GeSi (space group R-3m, #166)
functional: Boltzmann equation in r²SCAN
off-diagonal share of the lattice thermal conductivity at room temperature from r2SCAN Boltzmann transport: 0.15 %
κ_ph anisotropy ratio (max/min, 300 K, r2SCAN-BTE): 1.29
smallest principal value of the lattice thermal conductivity tensor at room temperature from the Boltzmann transport equation with r²SCAN: 55.41 W/m-K
mean phonon Γ/ω at room temperature (r2SCAN BTE): 0.30 %
orientationally averaged κ_lat at room temperature from r2SCAN: 66.0 W/m-K

Al4CO4 (space group Cmc21, #36)
functional: Boltzmann equation in r²SCAN
off-diagonal share of the lattice thermal conductivity at room temperature from r2SCAN Boltzmann transport: 0.55 %
κ_ph anisotropy ratio (max/min, 300 K, r2SCAN-BTE): 1.61
smallest principal value of the lattice thermal conductivity tensor at room temperature from the Boltzmann transport equation with r²SCAN: 37.10 W/m-K
mean phonon Γ/ω at room temperature (r2SCAN BTE): 0.39 %
orientationally averaged κ_lat at room temperature from r2SCAN: 47.7 W/m-K

InGaSeS2 (space group Cmc21, #36)
functional: Boltzmann equation in r²SCAN+rVV10
off-diagonal share of the lattice thermal conductivity at room temperature from r2SCAN Boltzmann transport: 2.00 %
κ_ph anisotropy ratio (max/min, 300 K, r2SCAN-BTE): 6.00
smallest principal value of the lattice thermal conductivity tensor at room temperature from the Boltzmann transport equation with r²SCAN: 1.11 W/m-K
mean phonon Γ/ω at room temperature (r2SCAN BTE): 2.00 %
isotropically averaged lattice contribution to the thermal conductivity at room temperature (vdW-corrected r2SCAN): 4.56 W/m-K

Cu2SiS3 (space group Cmc21, #36)
functional: Boltzmann equation in r²SCAN
off-diagonal share of the lattice thermal conductivity at room temperature from r2SCAN Boltzmann transport: 1.91 %
κ_ph anisotropy ratio (max/min, 300 K, r2SCAN-BTE): 1.09
smallest principal value of the lattice thermal conductivity tensor at room temperature from the Boltzmann transport equation with r²SCAN: 5.81 W/m-K
mean phonon Γ/ω at room temperature (r2SCAN BTE): 2.98 %
orientationally averaged κ_lat at room temperature from r2SCAN: 6 W/m-K
experimental value: thermal conductivity 2.3 W/(m K) (high-temperature form, 300 K)

CuAu3Ga2Al2Te8 (space group P2)
functional: Boltzmann equation in r²SCAN+rVV10
remark: relaxed again to an a axis 11% shorter than its try's
off-diagonal share of the lattice thermal conductivity at room temperature from r2SCAN Boltzmann transport: 14.31 %
κ_ph anisotropy ratio (max/min, 300 K, r2SCAN-BTE): 3.36
smallest principal value of the lattice thermal conductivity tensor at room temperature from the Boltzmann transport equation with r²SCAN: 0.27 W/m-K
mean phonon Γ/ω at room temperature (r2SCAN BTE): 7.02 %
κ_l,avg (300 K, phonon BTE, r2SCAN): 0.67 W/m-K

Y2Mo4O15 (space group P21/c)
functional: Boltzmann equation in r²SCAN
off-diagonal share of the lattice thermal conductivity at room temperature from r2SCAN Boltzmann transport: 43.27 %
κ_ph anisotropy ratio (max/min, 300 K, r2SCAN-BTE): 1.47
smallest principal value of the lattice thermal conductivity tensor at room temperature from the Boltzmann transport equation with r²SCAN: 0.91 W/m-K
mean phonon Γ/ω at room temperature (r2SCAN BTE): 5.12 %
κ_l,avg (300 K, phonon BTE, r2SCAN): 1.13 W/m-K

BiScSe3 (space group P21/m, #11)
functional: Boltzmann equation in r²SCAN+rVV10
off-diagonal share of the lattice thermal conductivity at room temperature from r2SCAN Boltzmann transport: 6.86 %
maximum-to-minimum directional phonon thermal conductivity ratio at room temperature from vdW-corrected r²SCAN: 2.6
vdW-corrected r2SCAN phonon thermal conductivity κ_ph in the direction of poorest heat conduction at room temperature: 1.09 W/m-K
mean relative phonon linewidth at room temperature (dispersion-corrected r2SCAN): 2.6 %
κ_l,avg (300 K, phonon BTE, r2SCAN): 1.97 W/m-K

MnGeO4 (space group Pmmm, #47)
functional: Boltzmann equation in r²SCAN
off-diagonal share of the lattice thermal conductivity at room temperature from r2SCAN Boltzmann transport: 1.16 %
mean phonon Γ/ω at room temperature (r2SCAN BTE): 0.78 %

Ge9O3N10 (space group P63, #173)
functional: Boltzmann equation in r²SCAN
off-diagonal share of the lattice thermal conductivity at room temperature from r2SCAN Boltzmann transport: 2.67 %
r2SCAN anisotropy ratio (max/min) of the lattice thermal conductivity κ_L at room temperature: 2.7
r2SCAN phonon thermal conductivity κ_ph in the direction of poorest heat conduction at room temperature: 15.76 W/m-K
mean phonon Γ/ω (r2SCAN, 300 K): 0.4 %
κ_l,avg (300 K, phonon BTE, r2SCAN): 24.82 W/m-K

Li5SrMgBi2Sb (space group R3m, #160)
functional: Boltzmann equation in r²SCAN+rVV10
remark: relaxed again to a volume 9% larger than its try's
off-diagonal share of the lattice thermal conductivity at room temperature from r2SCAN Boltzmann transport: 11.67 %
κ_ph anisotropy ratio (max/min, 300 K, r2SCAN-BTE): 1.56
smallest principal value of the lattice thermal conductivity tensor at room temperature from the Boltzmann transport equation with r²SCAN: 1.30 W/m-K
mean phonon Γ/ω at room temperature (r2SCAN BTE): 4.85 %
κ_l,avg (300 K, phonon BTE, r2SCAN): 1.79 W/m-K

Cs2CuNbTe4 (space group Fddd, #70)
functional: Boltzmann equation in r²SCAN
off-diagonal share of the lattice thermal conductivity at room temperature from r2SCAN Boltzmann transport: 19.73 %
κ_ph anisotropy ratio (max/min, 300 K, r2SCAN-BTE): 4.04
smallest principal value of the lattice thermal conductivity tensor at room temperature from the Boltzmann transport equation with r²SCAN: 0.20 W/m-K
mean phonon Γ/ω at room temperature (r2SCAN BTE): 5.89 %
orientationally averaged κ_lat at room temperature from r2SCAN: 0.44 W/m-K

Li6Hf2Zr5TiNi8In6Pb2 (space group Cm)
functional: Boltzmann equation in r²SCAN
off-diagonal share of the lattice thermal conductivity at room temperature from r2SCAN Boltzmann transport: 29.06 %
mean phonon Γ/ω at room temperature (r2SCAN BTE): 3.40 %

GaGe2SbTe6 (space group P1)
functional: Boltzmann equation in r²SCAN+rVV10
off-diagonal share of the lattice thermal conductivity at room temperature from r2SCAN Boltzmann transport: 13.00 %
κ_ph anisotropy ratio (max/min, 300 K, r2SCAN-BTE): 1.20
smallest principal value of the lattice thermal conductivity tensor at room temperature from the Boltzmann transport equation with r²SCAN: 0.56 W/m-K
mean phonon Γ/ω at room temperature (r2SCAN BTE): 2.70 %
κ_l,avg (300 K, phonon BTE, r2SCAN): 0.63 W/m-K

MgCo2O4 (space group Pnma, #62)
functional: Boltzmann equation in r²SCAN
off-diagonal share of the lattice thermal conductivity at room temperature from r2SCAN Boltzmann transport: 4.57 %
κ_ph anisotropy ratio (max/min, 300 K, r2SCAN-BTE): 3.82
smallest principal value of the lattice thermal conductivity tensor at room temperature from the Boltzmann transport equation with r²SCAN: 6.82 W/m-K
mean phonon Γ/ω at room temperature (r2SCAN BTE): 1.18 %
κ_l,avg (300 K, phonon BTE, r2SCAN): 14.19 W/m-K

Ga4SiO8 (space group C2/m, #12)
functional: Boltzmann equation in r²SCAN
off-diagonal share of the lattice thermal conductivity at room temperature from r2SCAN Boltzmann transport: 4.24 %
κ_ph anisotropy ratio (max/min, 300 K, r2SCAN-BTE): 2.18
r2SCAN phonon thermal conductivity κ_ph in the direction of poorest heat conduction at room temperature: 7.50 W/m-K
mean phonon Γ/ω at room temperature (r2SCAN BTE): 2.37 %
κ_l,avg (300 K, phonon BTE, r2SCAN): 11.33 W/m-K

wurtzite MgTe
functional: Boltzmann equation in r²SCAN+rVV10
off-diagonal share of the lattice thermal conductivity at room temperature from r2SCAN Boltzmann transport: 0.00 %
κ_ph anisotropy ratio (max/min, 300 K, r2SCAN-BTE): 1.21
smallest principal value of the lattice thermal conductivity tensor at room temperature from the Boltzmann transport equation with r²SCAN: 12.61 W/m-K
mean phonon Γ/ω at room temperature (r2SCAN BTE): 0.90 %
κ_l,avg (300 K, phonon BTE, r2SCAN): 13.48 W/m-K
average κ_lat (r2SCAN+vdW, 300 K, grain size 20 nm): 2.8 W/m-K

MgPtO3 (space group C2/m, #12)
functional: Boltzmann equation in r²SCAN
off-diagonal share of the lattice thermal conductivity at room temperature from r2SCAN Boltzmann transport: 2.53 %
κ_ph anisotropy ratio (max/min, 300 K, r2SCAN-BTE): 3.44
smallest principal value of the lattice thermal conductivity tensor at room temperature from the Boltzmann transport equation with r²SCAN: 4.01 W/m-K
mean phonon Γ/ω at room temperature (r2SCAN BTE): 2.07 %
orientationally averaged κ_lat at room temperature from r2SCAN: 9.8 W/m-K

Y6IrO12 (space group R-3, #148)
functional: Boltzmann equation in r²SCAN
off-diagonal share of the lattice thermal conductivity at room temperature from r2SCAN Boltzmann transport: 8.11 %
mean phonon Γ/ω (r2SCAN, 300 K): 2.0 %

NaAgSb2 (space group P212121)
functional: Boltzmann equation in r²SCAN
off-diagonal share of the lattice thermal conductivity at room temperature from r2SCAN Boltzmann transport: 20.79 %
κ_ph anisotropy ratio (max/min, 300 K, r2SCAN-BTE): 1.28
smallest principal value of the lattice thermal conductivity tensor at room temperature from the Boltzmann transport equation with r²SCAN: 0.55 W/m-K
mean phonon Γ/ω at room temperature (r2SCAN BTE): 5.42 %
κ_l,avg (300 K, phonon BTE, r2SCAN): 0.65 W/m-K

Ga4SnO8 (space group C2/m)
functional: Boltzmann equation in r²SCAN
off-diagonal share of the lattice thermal conductivity at room temperature from r2SCAN Boltzmann transport: 2.47 %
κ_ph anisotropy ratio (max/min, 300 K, r2SCAN-BTE): 2.34
smallest principal value of the lattice thermal conductivity tensor at room temperature from the Boltzmann transport equation with r²SCAN: 8.68 W/m-K
mean phonon Γ/ω at room temperature (r2SCAN BTE): 1.34 %
κ_l,avg (300 K, phonon BTE, r2SCAN): 13.79 W/m-K

CdZnSb4 (space group P21/c, #14)
functional: Boltzmann equation in r²SCAN+rVV10
off-diagonal share of the lattice thermal conductivity at room temperature from r2SCAN Boltzmann transport: 2.64 %
κ_ph anisotropy ratio (max/min, 300 K, r2SCAN-BTE): 1.42
smallest principal value of the lattice thermal conductivity tensor at room temperature from the Boltzmann transport equation with r²SCAN: 3.58 W/m-K
mean phonon Γ/ω at room temperature (r2SCAN BTE): 1.44 %
κ_l,avg (300 K, phonon BTE, r2SCAN): 4.11 W/m-K

MnPt3O8 (space group P2/m, #10)
functional: Boltzmann equation in r²SCAN
off-diagonal share of the lattice thermal conductivity at room temperature from r2SCAN Boltzmann transport: 0.75 %
mean phonon Γ/ω at room temperature (r2SCAN BTE): 0.52 %

Zn4TeSe3 (space group P-43m, #215)
functional: Boltzmann equation in r²SCAN+rVV10
off-diagonal share of the lattice thermal conductivity at room temperature from r2SCAN Boltzmann transport: 2.00 %
κ_ph anisotropy ratio (max/min, 300 K, r2SCAN-BTE): 1.00
smallest principal value of the lattice thermal conductivity tensor at room temperature from the Boltzmann transport equation with r²SCAN: 13.91 W/m-K
mean phonon Γ/ω at room temperature (r2SCAN BTE): 1.10 %
isotropically averaged lattice contribution to the thermal conductivity at room temperature (vdW-corrected r2SCAN): 13.9 W/m-K

Al2Si4O10(O2) (space group P-1, #2)
functional: Boltzmann equation in r²SCAN+rVV10
off-diagonal share of the lattice thermal conductivity at room temperature from r2SCAN Boltzmann transport: 2.00 %
κ_ph anisotropy ratio (max/min, 300 K, r2SCAN-BTE): 12.58
smallest principal value of the lattice thermal conductivity tensor at room temperature from the Boltzmann transport equation with r²SCAN: 2.45 W/m-K
mean phonon Γ/ω at room temperature (r2SCAN BTE): 1.00 %
isotropically averaged lattice contribution to the thermal conductivity at room temperature (vdW-corrected r2SCAN): 19.74 W/m-K